1. Tl dissolved interstitially in amorphous silicon nitride SiN:H with 20% H, defect charge +1, ensemble average over cells: r2SCAN (remark: the glass is a bond-switching model; the guest binds to a flaw of the glass in some cells) Q<sub>Bader</sub>(Tl) at the initial minimum of the migration path 0.71 e, total spin moment at the initial state (IS) of the hop 0 μ_B, nearest-neighbour distance of Tl in the initial state of migration 2.58 Å, elastic strain energy of the glass network at the start of migration 0.51 eV
2. GaSb (F-43m), Tl on Ga's site at the intrinsic stacking fault on (111), charge 0: r2SCAN Bader charge of Tl at the site nearest the fault plane 0.12 e, nearest-neighbor distance of Tl on the site nearest the fault plane 2.832 Å, QTAIM charge of Tl at a site remote from the fault 0.11 e, nearest-neighbor distance of Tl far from the fault 2.824 Å, relaxation volume at a bulk-like site far from the fault plane 14.9 Å3
3. thallium interstitial in amorphous SiO<sub>2</sub>, defect charge +1, ensemble average over cells: r2SCAN (remark: a learned potential made the glass) Q<sub>Bader</sub>(Tl) at the initial minimum of the migration path 0.89 e, total spin moment at the initial state (IS) of the hop 0 μ_B, nearest-neighbour distance of Tl in the initial state of migration 2.88 Å, elastic strain energy of the glass network at the start of migration 0.23 eV
4. SiC (P6<sub>3</sub>mc), Tl on Si's site at the single Shockley stacking fault (4,2) on (0001), 6H, Zhdanov sequence towards the Si face, q = -1: r2SCAN Bader charge of Tl at the site nearest the fault plane 0.80 e, nearest-neighbor distance of Tl on the site nearest the fault plane 2.162 Å, QTAIM charge of Tl at a site remote from the fault 0.79 e, nearest-neighbor distance of Tl far from the fault 2.165 Å
5. AlN (P6<sub>3</sub>mc), Tl on Al's site at the I2 stacking fault on (0001), net charge 0 e: r2SCAN Bader charge of Tl at the site nearest the fault plane 1.09 e, nearest-neighbor distance of Tl on the site nearest the fault plane 2.159 Å, QTAIM charge of Tl at a site remote from the fault 1.14 e, nearest-neighbor distance of Tl far from the fault 2.159 Å, relaxation volume at a bulk-like site far from the fault plane 11.4 Å3
6. BN (F-43m), Tl on B's site at the intrinsic stacking fault on (111), charge 0: r2SCAN Bader charge of Tl at the site nearest the fault plane 1.38 e, nearest-neighbor distance of Tl on the site nearest the fault plane 1.945 Å, QTAIM charge of Tl at a site remote from the fault 1.35 e, nearest-neighbor distance of Tl far from the fault 1.955 Å, relaxation volume at a bulk-like site far from the fault plane 18.1 Å3
7. InAs (F-43m), Tl on In's site at the antiphase boundary on (110), after a lateral shift from the ideal structure, charge state 0: r2SCAN Bader charge of Tl at the site nearest the fault plane 0.24 e, nearest-neighbor distance of Tl on the site nearest the fault plane 2.723 Å, QTAIM charge of Tl at a site remote from the fault 0.45 e, nearest-neighbor distance of Tl far from the fault 2.698 Å, relaxation volume at a bulk-like site far from the fault plane 3.8 Å3